Crystal; Symmetry; Case; Theory; Result
orthorhombic LaNiIn4 (010) surface; #63; spin-unpolarized; r2SCAN; surface energy 0.88 J/m2
trigonal CeGaSbO6 (11-20) surface; #149; -; r2SCAN; surface energy 1.23 J/m2
Sc2MoO6; P321; temperature: 300; r2SCAN+U; "lattice thermal conductivity in its best direction at 300 K by the Boltzmann equation in r2SCAN+U 3.07 W/(m K); mean lattice thermal conductivity with one isotope of each element at 300 K by the Boltzmann equation in r2SCAN+U 2.96 W/(m K); share of the heat-carrying phonons' scattering that is by four-phonon collisions at 300 K by the Boltzmann equation in r2SCAN+U 8.0 %; free path beyond which half of the heat is carried at 300 K by the Boltzmann equation in r2SCAN+U 20.0 nm; lattice thermal conductivity along a at 300 K by the Boltzmann equation in r2SCAN+U 2.88 W/(m K); lattice thermal conductivity along b at 300 K by the Boltzmann equation in r2SCAN+U 2.88 W/(m K)"
rhombohedral ScIn3S6; #146; -; r2SCAN; "density 4.38 g/cm³; energy above competing phases 38 meV/atom; cohesive energy 3.97 eV/atom"
tetragonal Mg7NiO8; #123; -; r2SCAN+U; "shear modulus 132 GPa; Young's modulus 315 GPa"
trigonal Ga4Cr2O9; #165; -; r2SCAN; bulk modulus 235 GPa
rhombohedral Ca2PBr (0001) surface; #166; -; r2SCAN+rVV10; surface energy 0.51 J/m2
cubic TiFeCoSi; #216; -; r2SCAN+DMFT at 600 K with a fixed double counting; "resistivity's change with a tenth of the assumed scattering rate 35 %; paramagnet's electronic thermal conductivity at 600 K by DMFT 7.0 W/(m K)"
YAgPb; P-62m; (21-31) surface; r2SCAN; surface energy 1.02 J/m2
tetragonal Ti4ZnIn3; #123; spin-unpolarized; r2SCAN; volume 18.0 Å³/atom
cubic Nb3Bi; #223; -; r2SCAN+rVV10; "ratio of the second-greatest to the greatest of the three principal plasma energies 1; share of sunlight that a flat surface absorbs 40 %; transmittance of daylight through a film 10 nm thick 14 %; plasmonic quality −ε1/ε2 at 633 nm 0.00; reflectance at 633 nm 57 %; contrast of the reflectance between polarisations at 633 nm 0 points"
rhombohedral Al3CrO6; #146; -; r2SCAN+U; "shear modulus 152 GPa; Young's modulus 379 GPa"